DFT results

MACE-MPA-0 (machine-learned potential) predicts that orthorhombic Ni2CuAgIn2 [Amm2, No. 38] has an E_f of 0.01 eV per atom. DFT (PBEsol) predicts that tetragonal SrCrS2 [P4/nmm, No. 129] has an E_f of -1.23 eV per atom.